Formula	Case	Theory	Remark	Bond dissociation energy at 0 K [eV]
gas-phase dissociation SnH2Me2 → SnHMe2 + H	-	r2SCAN-D4//ωB97X-D3(BJ)	not checked against measurements	3.12
the gas-phase dissociation SiHF2Cl → SiF2Cl + H	-	PBE0-D3(BJ)//ωB97X-D3(BJ)	not checked against measurements	3.92
vapor-phase MnO(OH)$_{2}$ splitting into neutral MnO(OH) and OH fragments	-	B2GP-PLYP-D3(BJ)//ωB97X-D3(BJ)	not checked against measurements; spin-contaminated	2.65
gas-phase dissociation RuMe3 → RuMe2 + CH3	-	r2SCAN-D4//ωB97X-D3(BJ)	not checked against measurements	2.43
gas-phase GaHI$_{2}$ fragmenting into GaI$_{2}$ and atomic hydrogen	-	ωB97M-V//ωB97X-D3(BJ)	not checked against measurements	3.03
gas-phase dissociation TaF4(SMe) → TaF3(SMe) + F	-	PBE0-D3(BJ)//ωB97X-D3(BJ)	not checked against measurements	5.81
the gas-phase dissociation WF5(NH2) → WF5 + NH2	-	B2GP-PLYP-D3(BJ)//ωB97X-D3(BJ)	not checked against measurements	3.44
the gas-phase dissociation Sc(NCO)3 → Sc(NCO)2 + NCO	-	r2SCAN-D4//ωB97X-D3(BJ)	not checked against measurements	5.20
gas-phase PtOCl fragmenting into PtO and atomic chlorine	-	ωB97M-V//ωB97X-D3(BJ)	not checked against measurements; a ground state's spin is unsure; spin-contaminated	3.34
the gas-phase dissociation BCl2 → BCl + Cl	-	r2SCAN-D4//ωB97X-D3(BJ)	not checked against measurements	3.90
gas-phase dissociation BH3(thf) → BH3 + THF	thf: tetrahydrofuran	r2SCAN-D4//ωB97X-D3(BJ)	not checked against measurements	0.91
gas-phase dissociation BMe2(OtBu) → BMe2 + OtBu	-	B2GP-PLYP-D3(BJ)//ωB97X-D3(BJ)	not checked against measurements	5.77
dissociation of MnCl(CO)₂ into Mn(CO)₂ and Cl in the gas phase	-	CCSD(T)//ωB97X-D3(BJ)	not checked against measurements; spin-contaminated	4.27
the gas-phase dissociation AlCl(NEtMe) → AlCl + NEtMe	-	CCSD(T)//ωB97X-D3(BJ)	not checked against measurements	1.89
separation of gas-phase Cu(C$_{2}$H$_{4}$) into neutral Cu and C$_{2}$H$_{4}$ fragments	-	PBE0-D3(BJ)//ωB97X-D3(BJ)	not checked against measurements	0.24
the gas-phase dissociation CrOBr2 → CrOBr + Br	-	PBE0-D3(BJ)//ωB97X-D3(BJ)	not checked against measurements	2.99